Simulation summary

AgNaP₂S₆ [F222, no. 22] by DFT-HSE06 -> formation energy -0.4 eV per atom
NaLaCrRuO6 [P21] by r²SCAN+U -> formation energy -2.4 eV per atom
Ge₄Ir₄U₃ [Cm, no. 8] by DFT-r2SCAN -> formation energy -0.6 eV per atom
Ni₃O₈Se [R3̄m, no. 166] by r²SCAN+rVV10 -> formation energy -0.8 eV per atom
FrAlHBr3 [P212121] by HSE06+D3 -> formation energy -1.3 eV per atom
BaCl₅Tl₃ [P2₁2₁2₁, no. 19] by r²SCAN+rVV10 -> formation energy -1.8 eV per atom
A-site-ordered perovskite Cu₃NdO₁₂Ru₄ by DFT-r2SCAN -> formation energy -1.4 eV per atom
C₆Cl₈N₂S₂ [P1̄, no. 2] by r²SCAN+D4 -> formation energy 0.0 eV per atom